Simulation summary

Task: estimate the HISS result for Sc4RbCs3S8 [R3m] (remark: doubtful: it includes the strain energy of another functional's geometry).
Answer: mixing enthalpy with respect to R3m CsScS2 and R3m RbScS2 3.689 meV per atom